| Crystal | Symmetry | Case | Theory | Result |
|---|---|---|---|---|
| Hf₃Co₂In₃ | P6̄2m | - | DFT (PBEsol) | density of states within about 0.2 eV of the Fermi level 0.500 states/eV per atom; shear modulus (Hill average) 66.85 GPa; Young's modulus (Hill average) 172.1 GPa; elastic constant C11 222.5 GPa; elastic constant C12 94.18 GPa; elastic constant C13 99.03 GPa |
| CaCu | Cmcm | - | DFT-LDA | density of states within about 0.2 eV of the Fermi level 0.538 states/eV per atom; mean Fermi velocity 5.425 10⁵ m/s |
| HfIrCu | Cmcm | (010) biaxial strain, ε = -0.8% | vdW-DF3-opt1 | density of states within about 0.2 eV of the Fermi level 0.543 states/eV per atom; energy relative to the unstrained cell 2.180 meV/atom; mean in-plane stress, positive in tension -2.327 GPa |
| OsPdP | F-43m | on the lattice of OsPdAs | r2SCAN-L | density of states within about 0.2 eV of the Fermi level 0.479 states/eV per atom; mean Fermi velocity 6.598 10⁵ m/s |
| TiPd | Pmma | on the lattice of TiAg | HSE06 hybrid DFT | density of states within about 0.2 eV of the Fermi level 0.846 states/eV per atom; mean Fermi velocity 3.323 10⁵ m/s |
| Zr2ZnC | P63/mmc | - | DFT (PBEsol) | density of states within about 0.2 eV of the Fermi level 0.784 states/eV per atom; shear modulus (Hill average) 35.23 GPa; Young's modulus (Hill average) 95.98 GPa; elastic constant C11 222.9 GPa; elastic constant C12 104.2 GPa; elastic constant C13 58.31 GPa |
| Nb₃W₂Mo | P2/m | +2.25% uniaxial strain parallel to [001] | LDA (VWN) | density of states within about 0.2 eV of the Fermi level 0.628 states/eV per atom |
| BaCa | Cmmm | in the BaSr lattice | HSE06 hybrid DFT | density of states within about 0.2 eV of the Fermi level 1.159 states/eV per atom; mean Fermi velocity 2.763 10⁵ m/s |
| Sc₂TiO | P6₃/mmc | in the Sc₂ZrO lattice | DFT (PBEsol) | density of states within about 0.2 eV of the Fermi level 0.987 states/eV per atom |
| MgTiCu2 | P4/mmm | - | PBEsol+SOC | density of states within about 0.2 eV of the Fermi level 0.675 states/eV per atom; largest spin moment on one atom 0.284 μB; largest orbital moment on one atom, in size 0.003 μB |
| WV3C4 | Pmm2 | - | HSE06 hybrid DFT | density of states within about 0.2 eV of the Fermi level 0.513 states/eV per atom |
| Ta5Rh | P4/mmm | -1% biaxial strain in the (001) plane | r2SCAN+SOC | density of states within about 0.2 eV of the Fermi level 0.776 states/eV per atom; energy relative to the unstrained cell 3.349 meV/atom; mean in-plane stress, positive in tension -3.066 GPa |